Crystal  Symmetry  Case  Functional  Remark  Result
surface reaction CF₃C(O)CC(CF₃)O_ads → CC(CF₃)O_ads + CF₃CO_ads over Rh(111)  -  -  optB88-vdW//rev-vdW-DF2  the same calculation in rev-vdW-DF2 missed its lab check  activation barrier from the adsorbed reactant 0.74 eV
AlN(0001) surface terminated by NH₂ on three quarters of the top Al and by NH₃ on the remaining quarter  -  dimethylbis(methylcyclopentadienyl)hafnium adsorbed, in-plane cell area 1.00 nm², pressure of the gas 10 Pa  transition-state theory on HSE06-D3(BJ)//r²SCAN+rVV10  not checked against measurements; the polar slab has an unscreened field  log10 of the equilibrium fractional coverage by the intact molecule, ignoring reactions (250 °C) -6.6
Se on Sn's site in free-standing monolayer 1T-SnSe2  -  -  rev-vdW-DF2  one charge is never the lowest in HSE06 (negative U); an unsure charge correction; such values missed their lab check  transition level above valence band (+2/+1) -0.12 eV; transition level below conduction band (+2/+1) 0.83 eV; transition level relative to the vacuum level (+2/+1) -6.29 eV
amorphous phase of In-Ga-Zn-O with 1:2:1 cation stoichiometry  -  In atom (bonded to 6 O; 3.68 Å from the defect) at interstitial H (charge -1; as H on metal; nearest metals Zn at 1.7 Å, Ga at 1.9 Å, Ga at 2.5 Å, Ga at 2.8 Å and Zn at 3.1 Å)  LAK on r²SCAN geometries  such values missed their lab check, which had only other elements; a learned potential made the glass; usually not the lowest form at this charge; includes a lasting rearrangement of the glass  quadrupole coupling C_Q of ¹¹⁵In 177 MHz
substrate-free brookite-type TiO₂ film ((111) orientation, 2 cation layers)  -  indexing cell: 9.2 × 5.4 × 5.1 Å, adsorbates: none  one-shot HSE06 on r²SCAN+rVV10 orbitals and geometries  not checked against measurements; the k-mesh can miss a band edge  ionisation energy (face with the higher vacuum level) 8.47 eV; ionisation energy (face with the lower vacuum level) 8.36 eV
orthorhombic Pca2₁ HfO₂  -  (001) thin film under -3% epitaxial strain, equal biaxial, single-domain, Cartesian 1 along the longest lattice vector, 3 along +P with fluorite as the zero of polarization  r²SCAN+rVV10  not checked against measurements  piezoelectric constant e33 -0.51 C/m²; piezoelectric constant e31 -0.71 C/m²; piezoelectric constant e32 -1.61 C/m²; piezoelectric constant e15 0.02 C/m²; piezoelectric constant e24 0.84 C/m²
tetragonal (P42/nmc) HfO₂ doped with Y on 6.25% of the cation sites, with compensating vacancies on 1.56% and uncompensated vacancies on 1.56% of the O sites  -  zero pressure, one Hf₃₀Y₂O₆₂ SQS  r²SCAN+rVV10  the tetragonal cell is distorted, and is tetragonal only on average; the atoms moved further after the cell was relaxed, which leaves some stress  volume per cation site 33.11 Å³
Mo3Si  Pm-3n  Mo vacancy  RPBE  the same calculation in r2SCAN missed its lab check on diffusion in compounds  migration barrier 1.27 eV; activation energy of diffusion, formation plus migration (stoichiometric crystal at 300 °C) 3.11 eV
amorphous Al₂O₃ with 7.2 OH groups/nm²  -  surface Al atom (bonded to 5 O, and to N of the adsorbate; 1.9 Å below the adsorbate-free surface's top heavy atom) beside intact adsorbed NH3, adsorbed at a surface density of 0.90 × 10¹⁴ per cm²  PBEsol ΔSCF on r²SCAN+rVV10 geometries  one small patch, and a learned potential made the glass; the surface is metastable, as it has a lower form; its calibration, in a metal, may not carry over  core-level Al 2p3/2 binding energy (from the vacuum level of the adsorbate-free surface, calibrated to one measured line) 79.55 eV
β-Si₃N₄ (0001) surface with NH₂ and NH densities of 6.0 and 6.0 nm⁻², respectively  -  reaction N-H* + Mo(NtBu)2(NMe2)2 → N-Mo(NtBu)2(NMe2)* + HNMe2 (first ligand exchange), cell cross-section 1.50 nm² parallel to the surface  HSE06-D3(BJ)//r²SCAN+rVV10  not checked against measurements; includes a rearrangement after desorption  desorption energy of the gaseous product -0.31 eV
clean (0001) facet of Ru  -  reaction [C6H15O3Si]* + Hf(MeCp)2Me(OMe) → Me* + [C6H15O3Si]Hf(MeCp)2(OMe)* (Hf(MeCp)2Me(OMe) = methoxo(methyl)bis(methylcyclopentadienyl)hafnium) at a full inhibitor layer of trimethoxy(propyl)silane (bound by Si(nPr)(OMe)3 → SiC6H15O3* + ½ H2; 1.9 per nm²), in-plane cell area 1.57 nm², pressure of the gas 10 Pa  transition-state theory on optB88-vdW//r²SCAN+rVV10  not checked against measurements; with estimated vibrations  log10 of the rate constant of the reaction from the adsorbed state in s⁻¹ (250 °C) -8.8
amorphous phase of In-Ga-Zn-O with 1:4:1 cation stoichiometry  -  Zn atom (bonded to 5 O; 3.77 Å from the defect) at interstitial H (charge -1; as H on metal; nearest metals Ga at 1.6 Å, Zn at 2.5 Å, Ga at 2.7 Å, In at 2.9 Å and In at 3.3 Å)  r²SCAN  not checked against measurements; a learned potential made the glass; usually not the lowest form at this charge; without the cell's charged background, about 0.2 eV higher per unit of positive charge; with the core hole its sign may differ  initial-state Zn 1s binding-energy shift (relative to its element's mean in the defect-free film) 0.03 eV; initial-state Zn 1s binding-energy shift (relative to the same atom without the defect) -0.60 eV
polar Pca2₁ phase of ZrO₂ with 6.25 cat.% Gd and F on 3.12% of anion sites  -  zero pressure, one Zr₃₀Gd₂O₆₂F₂ SQS  r²SCAN  -  mean static permittivity (at fixed strain) 25.5; static permittivity along the long axis a (at fixed strain) 21.3; static permittivity along b (at fixed strain) 27.4; static permittivity along the polar axis c (at fixed strain) 27.9
V_O near the a-Al₂O₃/a-SiO₂ interface  -  in a-Al₂O₃ 0.5 Å from interface 2, at a site bound to 3 Al, Fermi energy at the a-Al₂O₃ valence-band edge, against the isolated O₂ molecule  HSE06  one site in one model; not checked against measurements  formation energy (charge 0) 5.78 eV
monoclinic InGaZnO₄ (indium gallium zinc oxide)  P2/m  Hᵢ, Ga and Zn ordered in rows, charge +1, atom: Zn with 5 O at 1.93 to 2.26 Å, 2.2 Å from the defect  HSE06 ΔSCF on r²SCAN geometries  such values missed their lab check, which had only other elements  core-level Zn 2p binding-energy shift (relative to the perfect crystal) 0.68 eV
[Fe(C₃H₃NS)(H₂O)₅]³⁺ complex in water  -  octahedral, sextet, ligand bound by 1 ring N; ligand, in any protonation state: thiazole  ωB97M-V/SMD//B3LYP-D4 with no outer waters  -  intrinsic atomic orbital charge on Fe 2.00 e; intrinsic atomic orbital charge on the thiazole ligand 0.21 e; mean intrinsic atomic orbital charge per water ligand 0.16 e; intrinsic atomic orbital charge on the most positive H 0.459 e; spin population on Fe 4.40